With DFT (PBEsol), we obtain for the (010) YAsSe surface (space group Pnma) (5.8 Å slab) a mean nearest-neighbour distance of 2.774 Å, an extent of the slab's atomic coordinates along the surface normal of 4.054 Å and a shortest interatomic distance d_min of 2.709 Å.
Calculations on Ba3MgGe2 (space group Ibam) with r2SCAN meta-GGA (remark: doubtful: the gap is so narrow that the bands may be inverted) yield a CBM effective mass of 0.26 m_0.
With HSE06 hybrid DFT, we obtain for As substituting for Se in Cu2GaAlSe4 (space group I-42m) (1 in 16) a computed widest DOS gap near the Fermi level E_F of 0.952 eV and a computed energy gap between occupied and unoccupied states of 0.000 eV. Experiment gives undoped CuAl0.5Ga0.5Se2 (alloy) a band gap of 2.21 eV (single crystal, 10 K, from A exciton series, wavelength-modulated reflectivity).
Calculations on the (010) BaTeI surface (space group Immm) (9.7 Å slab) with r2SCAN meta-GGA yield an electron affinity (EA) of 3.44 eV.
With DFT-LDA, we obtain for a two-dimensional crystal of HfZrSe₂Te₂ (space group Pm) (2-layer slab) (remark: doubtful) a workfunction of 5.23 eV.
Calculations on the (100) surface of MnCo4Ni8 (space group C2/m) (7.8 Å film) with r2SCAN meta-GGA yield a workfunction of 4.36 eV.
With SevenNet-l3i5 (machine-learned potential), we obtain for ZrNi₂In₅ (space group I4/mmm) a formation energy per atom of -0.17 eV atom⁻¹.
With WC, we obtain for the (100) surface of Co3PdNi3 (space group I4mm) (3.8 Å film) a magnetic moment per atom of 1.19 μB per atom.
With DFT (PBEsol), we obtain for SnGe₂SiSe₈ (space group P2) a Debye characteristic temperature from elastic data of 166.6 K.
With HISS, we obtain for the neutral Pb_Br defect (next to 3 Pb) in a sheet of CaPb₂Br₆ (27-atom supercell) a computed widest DOS gap near the Fermi level E_F of 1.767 eV, a computed energy gap between occupied and unoccupied states of 1.402 eV, a net spin magnetic moment per cell of 1 μB and a largest local magnetic moment (spin contribution) of 0.335 μB.
With r²SCAN+SOC, we obtain for Hf₂ZnIn (space group P4/mmm) (remark: doubtful: it includes the strain energy of another functional's geometry) a formation energy per atom of -0.21 eV atom⁻¹.
With MACE-MPA-0 (machine-learned potential), we obtain for Sc₄In₄Te₃Se₅ (space group Cm) an incompressibility of 29 GPa.